Computed values

crystal & space group & theory & result \\
\hline
Hf3Zr3Si2O16 & C2 & MACE-MPA-0+D3(BJ) (machine-learned potential) & compression modulus 219 GPa \\
monoclinic PtRhCo$_{2}$ & P2/m, No. 10 & DFT (LDA) & D(E) averaged from about 0.2 eV below to about 0.2 eV above E$_{F}$ 1.526 states/eV per atom; average Fermi velocity 2.247 10⁵ m/s; spin polarization near E$_{F}$ -54.74 %; largest local magnetic moment (spin contribution) 1.851 Bohr magnetons \\